First-principles data

| Crystal | Space group | Case | Functional | Valence band maximum below the vacuum level [eV] |
|---|---|---|---|---|
| BiCoZr | F-43m, cubic | (100) surface, top layer a half layer of Co, then ZrBi, from the bulk band edges | r²SCAN | 4.11 |
| AcCl$_3$ (actinium(III) chloride) | P6$_3$/m, hexagonal | (10-10) surface, top layer Cl, then Cl and Ac, from the bulk band edges | r²SCAN+rVV10 | 8.15 |
| Cu$_2$KH$_3$Se$_2$O$_{10}$ | C2/m, monoclinic | (11-2) surface, top layer a half layer of O, then O (out of HO$_2$), KSe (out of KCuHSe$_2$O$_2$), O (out of HO$_2$), a half layer of O and Cu, from the bulk band edges | HSE | 8.22 |
| Ga$_7$Te$_{10}$ | R32, rhombohedral | (11-20) surface, top layer 2 Te, then 2 Ga and Te, from the bulk band edges | HSE | 5.63 |
| Cu$_3$BaO$_4$ | Cmmm, orthorhombic | (111) surface, top layer O, then Cu, from the bulk band edges | r²SCAN | 4.19 |
| ZnMoO4 | P2/c | (111) surface, ending in O over O, from the bulk band edges | HSE | 8.63 |
| Ba$_3$SiO$_5$ (tribarium silicate) | I4/mcm, tetragonal | (101) surface, top layer a half layer of O, then O and Ba, from the bulk band edges | HSE | 5.06 |
| KF·2H$_2$O | Pmc2$_1$, orthorhombic | (110) surface, top layer H, then 2 O, from the bulk band edges | HSE | 7.60 |
| BiSrO$_3$ | R3, rhombohedral | (11-20) surface, top layer O, then 2 O, from the bulk band edges | r²SCAN | 5.27 |
| Mn$_2$O$_4$B | P2$_1$/c, monoclinic | (10-1) surface, top layer Mn$_2$O$_3$B, then O, from the bulk band edges | HSE | 5.63 |
| C$_7$H$_9$BrCuN | C2/c, monoclinic | (100) surface, top layer Cu, then H, from the bulk band edges | r²SCAN+rVV10 | 4.34 |
| GeF2 | P212121 | (001) surface, ending in F over Ge, from the bulk band edges | r²SCAN+rVV10 | 7.24 |